Calculated properties

CuAlW₂N₄ (Pnnm, No. 58) / DFT (r2SCAN) / density: 11.34 g/cm³ / energy above competing phases: 184 meV/atom / cohesive energy: 5.90 eV/atom
Co2SiPN4 (I-4) / DFT (r2SCAN) / density: 4.95 g/cm³ / energy above competing phases: 53 meV/atom / cohesive energy: 5.08 eV/atom
Mg₆Ni₃Fe₂O₁₂ (C2, No. 5) / r2SCAN+U / shear modulus: 112 GPa / Young's modulus: 275 GPa
β-Ca2SiO4 (P21/c) / DFT (LDA) / density: 3.50 g/cm³ / energy above competing phases: 5 meV/atom; vs experimental value: density 3.28 g/cm³ (β, 293 K)
Fr₂NaInCl₆ (Fm3̄m, No. 225), compare: mixture / DFT-PBEsol / band gap in PBEsol: 3.05 eV
Sr₃Tm₂Si₅ (P2₁/m, No. 11) / DFT (r2SCAN) / energy of formation: -0.64 eV/atom
Si₃BC₃S (P3̄m1, No. 164) / r2SCAN+rVV10 / density: 2.99 g/cm³ / energy above competing phases: 34 meV/atom / cohesive energy: 6.21 eV/atom
Ag₃Zn₃Sn₂S₆ (I4̄3m, No. 217) / r2SCAN+rVV10 / calculated least direct gap: 1.65 eV
W₃SiN₆ (P6̄2m, No. 189) / DFT (r2SCAN) / net moment: 0.00 μB/atom
Hf₃O(112̄6) surface (R3̄c, No. 167) / DFT (r2SCAN) / surface energy: 2.24 J/m2
A15 Nb3Al (Pm-3n), (210) surface / DFT (r2SCAN) / surface energy: 2.17 J/m2
Ca3MoO5 (P21/c) / DFT (r2SCAN) (remark: the magnetic order is undecided) / largest atomic moment: 1.09 μB / magnetisation: 0.19 T / lead of parallel spins over the best other order: 0.0 meV per magnetic atom
MgNiFeGaO₅ (Cm, No. 8) / r2SCAN+U / volume: 10.4 Å³/atom
FePd₆Pt(111) surface (Fm3̄m, No. 225) / DFT (r2SCAN) / surface energy: 1.58 J/m2
Hg₂ZnSe₂Br₂ (C2, No. 5) / DFT (r2SCAN) / density: 6.04 g/cm³ / energy above competing phases: 48 meV/atom / cohesive energy: 2.01 eV/atom
Pt₂TiSiS₆ (P6₃/mmc, No. 194) / r2SCAN+rVV10 / density: 6.20 g/cm³ / energy above competing phases: 334 meV/atom / cohesive energy: 4.60 eV/atom / states at Fermi level: 0.60 per eV per atom
NiNbF8 (P1) / r2SCAN+U+rVV10 (remark: the magnetic order is undecided) / net moment: 0.10 μB/atom
FeScSe₃ (I4₁/amd, No. 141) / r2SCAN+rVV10 / net moment: 0.00 μB/atom
Zn₂MoTc₂N₆ (Cm, No. 8) / DFT (r2SCAN) / density: 7.04 g/cm³ / cohesive energy: 4.76 eV/atom
LiTiMoS₄ (Imma, No. 74) / DFT (r2SCAN) / bulk modulus: 65 GPa
K₃BaNb₂As₄ (Cm, No. 8) / DFT (r2SCAN) / shear modulus: 12 GPa / Young's modulus: 31 GPa
Bi₂Sb₂PoTe₂ (R3̄m, No. 166), start: HSE06 / G0W0@HSE06 with spin-orbit coupling / margin of the class by G0W0: 0.37 eV / inversion energy by G0W0 (negative if inverted): -0.95 eV / lasting inversion energy by G0W0: -0.37 eV
LaMg₂H₇ (P4₁2₁2, No. 92) / r2SCANh / volume: 9.6 Å³/atom
ordered In₀.₅Al₀.₅BO₃ (R3̄, No. 148) / DFT (r2SCAN) / density: 4.72 g/cm³ / energy above competing phases: -7 meV/atom / cohesive energy: 6.17 eV/atom
BaPbSn (Pnma, No. 62) / r2SCAN+rVV10 / net moment: 0.00 μB/atom
lithium iron arsenide(001) surface (P4/nmm, No. 129) / DFT-PBEsol / surface energy: 0.40 J/m2
ordered Zr₀.₅Ti₀.₅CrGe (P6̄2m, No. 189) / DFT (r2SCAN) / energy of formation: -0.49 eV/atom
FeAl2Ge (Immm) / DFT (r2SCAN) / largest atomic moment: 1.82 μB / magnetisation: 0.00 T / size of the spin polarisation at Fermi level: 0.00 % / lead of parallel spins over the best other order: -106.9 meV per magnetic atom
bismuth antimonide (R3̄m, No. 166) / r2SCAN+D4 / volume: 34.6 Å³/atom
Na₂TeI₆ (P312, No. 149) / r2SCAN+rVV10 / energy of formation: -0.70 eV/atom
copper(II) aluminate (Imma, No. 74) / r2SCAN+U / bulk modulus: 218 GPa
CaSc₂S₄ (Cmcm, No. 63) / DFT (r2SCAN) / net moment: 0.00 μB/atom